Simulation summary

- LiMgBeInTe4 (I-4): derived from HSE06, and from the study of doping limits (r²SCAN+rVV10, against HSE06's band edges) Fermi energy range ΔEF between the two doping limits 0.84 eV
- Ba₁₁Bi₄Te₅ (Cc): r²SCAN+rVV10 net magnetization 0.00 μB per atom
- Ni₃In₂Al₂ (I4/mmm): r²SCAN net magnetization 0.00 μB per atom
- BeInAl₂AsSe₃S (P1): r²SCAN formation energy per atom -0.87 eV per atom
- SrSnGe (P3m1): r²SCAN+rVV10 net magnetization 0.00 μB per atom
- HgCdTe2 (R3m): a fit to the RPA's screening (on r²SCAN's bands) inverse screening length 1.12 Å⁻¹
- Fe3Pd5Al (C2), double counting: fixed, kelvin: 600: r²SCAN+DMFT at 600 K with a fixed double counting minimum of the magnetic-ion character at the VBM and at the CBM (DMFT, 0 if gapless or if the gap is set by a wide band) 0.00 %
- BeGaSiBN₄ (I4̄), Na interstitial (Naᵢ): r²SCAN, against HSE06's band edges donor ionization energy 0.63 eV, deepest defect transition level, from the nearer of the VBM and CBM 0.63 eV
- TaSe₂ (P3̄): r²SCAN+rVV10 formation energy per atom -0.93 eV per atom
- Hf₅Te₄ (I4/m): HSE06 calculated band-gap energy 0.00 eV
- trirutile V₂WO₆: r²SCAN+U mass per unit volume 6.61 g/cm^3, E_hull (compound itself excluded from the hull) -35 meV atom⁻¹; vs measured: density 6560 kg/m³, or 6.56 g/cm³
- PtIn (C2/m), (313̄) slab: r²SCAN surface energy γ 1.08 J m⁻²